First-principles data

According to DFT-PBEsol, rhombohedral Cl6HgNa2Pb [R3, rhombohedral] (uniaxial strain ∥ [1-100]: -1.5%) has a static dielectric constant of 12.4.

According to DFT-PBEsol, triclinic AuCaF5 [P-1, triclinic] (+1% (001) biaxial strain) has a static dielectric constant of 5.5.